Within PET-MAD-S 1.6 (machine-learned potential), RuPd3Ge4 (Pm) ((001)-plane biaxial strain: +2%) is found to have a total energy per atom referenced to zero strain of 6.710 meV per atom and a mean in-plane stress σ∥ (positive = tensile) of 3.284 GPa.

Within r²SCAN, HfTaV2O8 (C2/m) is found to have a ρ of 7.359 g/cm³, a mean nearest-neighbour (NN) spacing of 1.979 Å, a lattice constant a of 9.257 Å, a b-axis lattice constant of 6.206 Å, a c of 4.630 Å and an angle β between the conventional lattice vectors a and c of 90.06 deg.

Within HSE, Cd3PbS4 (Pm-3m) is found to have a mean atomic volume of 22 Å³/atom.

CdZrSi2O7 (C2) was studied in M08-SO, where its photon energy at which the absorption coefficient reaches 10 μm⁻¹ equals 9.309 eV, its optical reflectivity at a wavelength of 589 nm equals 5.826 %, its index of refraction n for 589 nm light equals 1.636, its k at 589 nm equals 0.000, its index of refraction n for 193 nm light equals 1.756 and its k at 193 nm equals 0.000.

Within GGA-PBEsol, Ba2WInO6 (Fm-3m) is found to have a mean atomic volume of 14 Å³/atom.

Within MN15-L, VCr7 (I4/mmm) (pressure: 2 GPa) is found to have a near-Fermi-level density of states (DOS, window half-width ≈ 0.2 eV) of 0.534 states/eV per atom.

Within LAK, Sr2CrTaO6 (Fm-3m) (ferromagnetic) is found to have a maximum local spin moment of 2.781 μB.

Within PET-OMAD-S (machine-learned potential), CaTiIrGa (F-43m) is found to have a lowest zone-center optical phonon frequency (negative if imaginary) of 128.1 cm-1.